Simulation summary

We ran LAK with a full core hole on r2SCAN geometries on an O atom (neighbours Zn at 1.93 Å (which has 4 O), In at 2.04 Å (5 O), In at 2.13 Å (6 O)) in amorphous In-Zn oxide (In:Zn = 1:1) (defect-free, quenched sample 1, 1 eV broadening, energy scale calibrated to ZnO's measured peak) (remark: not checked against measurements; a learned potential made the glass) and found that its O K-edge XANES peak height (absolute cross section, peak 1 of 4) is 0.93 Mb, its oxygen K-edge photoabsorption cross section at peak 2 of 4 is 0.69 Mb, its O K-edge absorption cross section at the 3rd of 4 peaks is 0.67 Mb and its O K-edge XAS peak cross-section (peak 4 of 4) is 0.68 Mb. We ran r2SCAN with half a core hole on an O atom (of a hydroxyl; neighbours In at 2.12 Å (which has 7 O), In at 2.18 Å (6 O); H at 0.992 Å; 0.99 Å from the defect) at interstitial H (charge +1; as a hydroxyl; nearest metals In at 2.4 Å, In at 2.8 Å, Zn at 2.8 Å, In at 2.8 Å and In at 2.9 Å) in a-InGaZnO (In:Ga:Zn = 3:1:1) (1 eV smearing, energy calibration from the experimental ZnO peak position) (remark: not checked against measurements; a learned potential made the glass) and found that its O K-edge XANES peak height (absolute cross section, peak 1 of 4) is 0.67 Mb, its oxygen K-edge photoabsorption cross section at peak 2 of 4 is 0.71 Mb, its O K-edge absorption cross section at the 3rd of 4 peaks is 0.85 Mb and its O K-edge XAS peak cross-section (peak 4 of 4) is 1.23 Mb. When an O atom (neighbours Zn at 1.91 Å (which has 4 O), In at 2.05 Å (5 O), In at 2.26 Å (6 O)) in a-InGaZnO (In:Ga:Zn = 1:1:2) (no defects, quench #1, broadening = 1 eV, energy calibrated to expt. ZnO peak) is calculated with r2SCAN with half a core hole (remark: not checked against measurements; a learned potential made the glass), the O K-edge XANES peak height (absolute cross section, peak 1 of 5) is 0.79 Mb, the oxygen K-edge photoabsorption cross section at peak 2 of 5 is 0.96 Mb, the O K-edge absorption cross section at the 3rd of 5 peaks is 0.79 Mb, the O K-edge XAS peak cross-section (peak 4 of 5) is 0.74 Mb and the O K-edge XAS peak cross-section (peak 5 of 5) is 0.46 Mb. When an O atom (of a hydroxyl; neighbours Ga at 1.94 Å (which has 5 O), Zn at 2.03 Å (4 O); H at 0.968 Å; 0.97 Å from the defect) at interstitial H (charge +1; as a hydroxyl; nearest metals Ga at 2.5 Å, Zn at 2.5 Å, Zn at 2.6 Å, Zn at 2.7 Å and In at 2.8 Å) in a-InGaZnO (In:Ga:Zn = 1:1:4) (1 eV smearing, energy calibration from the experimental ZnO peak position) is calculated with r2SCAN with half a core hole (remark: not checked against measurements; a learned potential made the glass), the O K-edge XANES peak height (absolute cross section, peak 1 of 4) is 0.98 Mb, the oxygen K-edge photoabsorption cross section at peak 2 of 4 is 1.39 Mb, the O K-edge absorption cross section at the 3rd of 4 peaks is 0.89 Mb and the O K-edge XAS peak cross-section (peak 4 of 4) is 0.73 Mb. We ran LAK with a full core hole on r2SCAN geometries on an O atom (neighbours Ga at 1.88 Å (which has 4 O), Zn at 2.07 Å (4 O), In at 2.25 Å (6 O), In at 2.37 Å (5 O); 2.31 Å from the defect) at an O vacancy (charge +2; the missing O was bonded to 2 In and 1 Zn; nearest metals In at 2.1 Å, In at 2.4 Å, Zn at 2.7 Å, Ga at 3.1 Å and Zn at 3.4 Å) in a-InGaZnO (In:Ga:Zn = 2:1:2) (1 eV smearing, energy calibration from the experimental ZnO peak position) (remark: not checked against measurements; a learned potential made the glass) and found that its O K-edge XANES peak height (absolute cross section, peak 1 of 4) is 1.07 Mb, its oxygen K-edge photoabsorption cross section at peak 2 of 4 is 1.00 Mb, its O K-edge absorption cross section at the 3rd of 4 peaks is 0.41 Mb and its O K-edge XAS peak cross-section (peak 4 of 4) is 0.30 Mb. When an O atom (of a hydroxyl; neighbours Ga at 1.95 Å (which has 4 O), Zn at 2.07 Å (5 O), Zn at 2.36 Å (5 O); H at 0.968 Å; 0.97 Å from the defect) at interstitial H (charge +1; as a hydroxyl; nearest metals Ga at 2.3 Å, Zn at 2.6 Å, Zn at 2.9 Å, Zn at 3.6 Å and Zn at 3.6 Å) in amorphous InGaZnO4 of low density (5.53 g/cm³) (1 eV broadening, energy scale calibrated to ZnO's measured peak) is calculated with LAK with a full core hole on r2SCAN geometries (remark: not checked against measurements; a learned potential made the glass; includes a lasting rearrangement of the glass), the O K-edge XANES peak height (absolute cross section, peak 1 of 2) is 1.52 Mb and the oxygen K-edge photoabsorption cross section at peak 2 of 2 is 0.53 Mb. We ran LAK with a full core hole on r2SCAN geometries on an O atom (neighbours Ga at 1.86 Å (which has 4 O), Zn at 1.96 Å (4 O), In at 2.15 Å (5 O), Zn at 2.29 Å (4 O); 2.83 Å from the defect) at an O vacancy (charge +2; the missing O was bonded to 1 In, 1 Ga and 2 Zn; nearest metals In at 2.2 Å, Zn at 2.6 Å, Zn at 2.8 Å, Ga at 2.9 Å and Zn at 3.0 Å) in amorphous In-Ga-Zn oxide (In:Ga:Zn = 5:1:6) (1 eV broadening, energy scale calibrated to ZnO's measured peak) (remark: not checked against measurements; a learned potential made the glass; the structure isn't a minimum in HSE06) and found that its O K-edge XANES peak height (absolute cross section, peak 1 of 4) is 0.93 Mb, its oxygen K-edge photoabsorption cross section at peak 2 of 4 is 0.99 Mb, its O K-edge absorption cross section at the 3rd of 4 peaks is 0.44 Mb and its O K-edge XAS peak cross-section (peak 4 of 4) is 0.30 Mb. We ran r2SCAN with a full core hole on an O atom (neighbours Zn at 1.96 Å (which has 4 O), In at 2.02 Å (5 O), In at 2.12 Å (6 O)) in a-InGaZnO (In:Ga:Zn = 4:1:1) (no defects, quench #2, broadening = 1 eV, energy calibrated to expt. ZnO peak) (remark: not checked against measurements; a learned potential made the glass) and found that its O K-edge XANES peak height (absolute cross section, peak 1 of 3) is 1.06 Mb, its oxygen K-edge photoabsorption cross section at peak 2 of 3 is 0.53 Mb and its O K-edge absorption cross section at the 3rd of 3 peaks is 0.65 Mb. When an O atom (neighbours Zn at 1.95 Å (which has 5 O), In at 2.14 Å (5 O), In at 2.26 Å (5 O), In at 2.28 Å (5 O)) in a-InGaZnO (In:Ga:Zn = 4:2:3) (no defects, quench #3, broadening = 1 eV, energy calibrated to expt. ZnO peak) is calculated with LAK with a full core hole on r2SCAN geometries (remark: not checked against measurements; a learned potential made the glass), the O K-edge XANES peak height (absolute cross section, peak 1 of 4) is 0.96 Mb, the oxygen K-edge photoabsorption cross section at peak 2 of 4 is 1.03 Mb, the O K-edge absorption cross section at the 3rd of 4 peaks is 0.75 Mb and the O K-edge XAS peak cross-section (peak 4 of 4) is 0.44 Mb. We ran r2SCAN with a full core hole on an O atom (neighbours Ga at 1.82 Å (which has 4 O), Ga at 1.84 Å (4 O), Zn at 2.12 Å (4 O); 2.24 Å from the defect) at an O vacancy (charge +2; the missing O was bonded to 1 Ga and 3 Zn; nearest metals Zn at 1.9 Å, Zn at 2.4 Å, Ga at 2.8 Å, Zn at 3.0 Å and Zn at 3.1 Å) in a-InGaZnO (In:Ga:Zn = 1:3:6) (1 eV smearing, energy calibration from the experimental ZnO peak position) (remark: not checked against measurements; a learned potential made the glass) and found that its O K-edge XANES peak height (absolute cross section, peak 1 of 3) is 0.95 Mb, its oxygen K-edge photoabsorption cross section at peak 2 of 3 is 0.94 Mb and its O K-edge absorption cross section at the 3rd of 3 peaks is 0.92 Mb. We ran r2SCAN with a full core hole on an O atom (of a hydroxyl; neighbours Ga at 1.87 Å (which has 4 O), Ga at 1.95 Å (5 O); H at 1.002 Å; 1.0 Å from the defect) at interstitial H (charge +1; as a hydroxyl; nearest metals Ga at 2.4 Å, Ga at 2.4 Å, Ga at 2.7 Å, Ga at 2.7 Å and Ga at 2.7 Å) in amorphous Ga2O3 (a-Ga2O3) (1 eV smearing, energy calibration from the experimental ZnO peak position) (remark: not checked against measurements; a learned potential made the glass) and found that its O K-edge XANES peak height (absolute cross section, peak 1 of 2) is 1.04 Mb and its oxygen K-edge photoabsorption cross section at peak 2 of 2 is 1.40 Mb. We ran r2SCAN with half a core hole on an O atom (neighbours Ga at 1.87 Å (which has 4 O), Ga at 1.89 Å (5 O), In at 2.02 Å (5 O)) in amorphous oxide of In and Ga in the atomic ratio 1:1 (no defects, quench #3, broadening = 1 eV, energy calibrated to expt. ZnO peak) (remark: not checked against measurements; a learned potential made the glass) and found that its O K-edge XANES peak height (absolute cross section, peak 1 of 3) is 1.11 Mb, its oxygen K-edge photoabsorption cross section at peak 2 of 3 is 0.96 Mb and its O K-edge absorption cross section at the 3rd of 3 peaks is 0.43 Mb. When an O atom (neighbours Ga at 1.85 Å (which has 4 O), Ga at 1.87 Å (5 O), Ga at 2.07 Å (5 O)) in amorphous In-Ga-Zn oxide (In:Ga:Zn = 2:2:1) (defect-free, quenched sample 3, 1 eV broadening, energy scale calibrated to ZnO's measured peak) is calculated with r2SCAN with a full core hole (remark: not checked against measurements; a learned potential made the glass), the O K-edge XANES peak height (absolute cross section, peak 1 of 4) is 1.34 Mb, the oxygen K-edge photoabsorption cross section at peak 2 of 4 is 0.70 Mb, the O K-edge absorption cross section at the 3rd of 4 peaks is 0.61 Mb and the O K-edge XAS peak cross-section (peak 4 of 4) is 0.36 Mb. When an O atom (neighbours In at 2.13 Å (which has 5 O), In at 2.16 Å (6 O), In at 2.22 Å (5 O), In at 2.31 Å (6 O)) in amorphous oxide of In and Ga in the atomic ratio 3:1 (no defects, quench #3, broadening = 1 eV, energy calibrated to expt. ZnO peak) is calculated with r2SCAN with a full core hole (remark: not checked against measurements; a learned potential made the glass), the O K-edge XANES peak height (absolute cross section, peak 1 of 4) is 1.48 Mb, the oxygen K-edge photoabsorption cross section at peak 2 of 4 is 0.50 Mb, the O K-edge absorption cross section at the 3rd of 4 peaks is 0.66 Mb and the O K-edge XAS peak cross-section (peak 4 of 4) is 0.38 Mb. We ran LAK with a full core hole on r2SCAN geometries on an O atom (of a hydroxyl; neighbours Ga at 1.89 Å (which has 4 O), Zn at 2.04 Å (5 O); H at 1.005 Å; 1.0 Å from the defect) at interstitial H (charge +1; as a hydroxyl; nearest metals Zn at 2.3 Å, Ga at 2.4 Å, Zn at 2.9 Å, Zn at 3.0 Å and In at 3.0 Å) in a-InGaZnO (In:Ga:Zn = 2:1:1) (1 eV smearing, energy calibration from the experimental ZnO peak position) (remark: not checked against measurements; a learned potential made the glass; the structure isn't a minimum in HSE06) and found that its O K-edge XANES peak height (absolute cross section, peak 1 of 4) is 0.84 Mb, its oxygen K-edge photoabsorption cross section at peak 2 of 4 is 1.06 Mb, its O K-edge absorption cross section at the 3rd of 4 peaks is 1.03 Mb and its O K-edge XAS peak cross-section (peak 4 of 4) is 0.34 Mb. When an O atom (neighbours Ga at 1.85 Å (which has 4 O), Zn at 1.90 Å (4 O), Ga at 2.09 Å (5 O); 3.48 Å from the defect) at an O vacancy (charge +2; the missing O was bonded to 3 Ga; nearest metals Ga at 1.7 Å, Ga at 1.9 Å, Zn at 3.1 Å, Zn at 3.3 Å and Ga at 3.4 Å) in a-InGaZnO (In:Ga:Zn = 1:3:2) (1 eV smearing, energy calibration from the experimental ZnO peak position) is calculated with LAK with a full core hole on r2SCAN geometries (remark: not checked against measurements; a learned potential made the glass; includes a lasting rearrangement of the glass), the O K-edge XANES peak height (absolute cross section, peak 1 of 4) is 0.97 Mb, the oxygen K-edge photoabsorption cross section at peak 2 of 4 is 0.88 Mb, the O K-edge absorption cross section at the 3rd of 4 peaks is 0.99 Mb and the O K-edge XAS peak cross-section (peak 4 of 4) is 0.40 Mb. We ran LAK with a full core hole on r2SCAN geometries on an O atom (neighbours In at 2.10 Å (which has 6 O), In at 2.11 Å (6 O), In at 2.13 Å (6 O)) in amorphous In2O3 (a-In2O3) (no defects, quench #1, broadening = 1 eV, energy calibrated to expt. ZnO peak) (remark: not checked against measurements; a learned potential made the glass) and found that its O K-edge XANES peak height (absolute cross section, peak 1 of 3) is 0.98 Mb, its oxygen K-edge photoabsorption cross section at peak 2 of 3 is 0.60 Mb and its O K-edge absorption cross section at the 3rd of 3 peaks is 0.64 Mb. We ran r2SCAN with a full core hole on the mean spectrum of 8 random O atoms in a-InGaZnO (In:Ga:Zn = 3:1:2) (no defects, quench #3, broadening = 1 eV, energy calibrated to expt. ZnO peak) (remark: not checked against measurements; a learned potential made the glass) and found that its σ_abs at the only O K-edge peak is 0.98 Mb. We ran r2SCAN with half a core hole on an O atom (neighbours In at 2.11 Å (which has 5 O), In at 2.15 Å (5 O), In at 2.18 Å (6 O), In at 2.35 Å (6 O)) in a-InGaZnO (In:Ga:Zn = 10:1:1) (no defects, quench #4, broadening = 1 eV, energy calibrated to expt. ZnO peak) (remark: not checked against measurements; a learned potential made the glass) and found that its O K-edge XANES peak height (absolute cross section, peak 1 of 2) is 0.94 Mb and its oxygen K-edge photoabsorption cross section at peak 2 of 2 is 1.01 Mb. We ran r2SCAN with half a core hole on an O atom (neighbours Zn at 1.95 Å (which has 5 O), Zn at 1.96 Å (4 O), Zn at 1.97 Å (5 O), Zn at 1.97 Å (4 O)) in amorphous oxide of In and Zn in the atomic ratio 1:3 (no defects, quench #2, broadening = 1 eV, energy calibrated to expt. ZnO peak) (remark: not checked against measurements; a learned potential made the glass) and found that its O K-edge XANES peak height (absolute cross section, peak 1 of 2) is 1.15 Mb and its oxygen K-edge photoabsorption cross section at peak 2 of 2 is 0.56 Mb.